Simulation summary

amorphous Ta0.91Y0.09Ox by r²SCAN with HSE06's shift (remark: a learned potential made the glass) => calculated band gap energy by the Tauc method 4.634 eV, refractive index at a wavelength of 633 nm 2.088